Q: What does r2SCAN+U give for V₇Sr₁₆SiO₃₂ (space group P1̄, #2)?
A: The formation energy per atom is -3.03 eV atom⁻¹.

Task: estimate the r2SCAN+rVV10 result for La3Zn4Si4 (space group Immm).
Answer: formation energy per atom -0.66 eV atom⁻¹

Task: estimate the DFT (r2SCAN) result for Pb₇Cu₈Ho₈Ba (space group Fmm2, #42) (no spin).
Answer: formation energy per atom -0.28 eV atom⁻¹

Task: estimate the r2SCAN+U result for V₂MnK₂O₇ (space group P4̄2₁m, #113).
Answer: calculated smallest direct gap 2.46 eV

Q: What does the study of adsorption in HSE06 (starting from r2SCAN's structures) give for Au₂HgGeSeS₃(010) surface (space group Cm, #8)?
A: The ΔE_ads(CO) at the HSE06 level is -0.06 eV.

Q: What does DFT (r2SCAN) give for spinel CdCr2O4 (space group Fd-3m)?
A: The calculated E_gap is 2.26 eV.

Q: What does DFT (r2SCAN) give for Ta₃HfC₂(0001) surface (space group P3̄m1, #164) (remark: on (0001), next to Ta)?
A: The dissociation barrier of adsorbed H₂ (r2SCAN) is 0.00 eV and the transition-state (TS) energy for H₂ splitting at the r2SCAN level is -0.62 eV.

Task: estimate the hybrid DFT (HSE06) result for Ca2HoTaO6 (space group P21/c) (remark: 4f moments left out).
Answer: net magnetic moment μ 0.00 Bohr magnetons per atom

Q: What does DFT (PBEsol) give for VIn₈Bi₈Sr₇Ba₈O₄₈ (space group P1, #1) (remark: the magnetic order is undecided)?
A: The net magnetic moment μ is 0.01 Bohr magnetons per atom.

Q: What does DD-r2SCANH with spin-orbit coupling give for PaTlO₃ (space group Pm3̄m, #221)?
A: The E_g^dir − E_g (DD-r2SCANH) is 0.17 eV.

Q: What does r2SCAN, against HSE06's band edges give for an Arᵢ center in orthorhombic TiY₂O₅?
A: The acceptor ionization energy ΔE_A from the valence band edge is 4.46 eV.

Q: What does r2SCAN+rVV10 give for the (11-20) surface of Mg3TeO6 (space group R-3) (remark: about 0.6 eV more on a face of like energy)?
A: The electron affinity χ from a semilocal functional is 1.75 eV and the semilocal IP is 6.04 eV.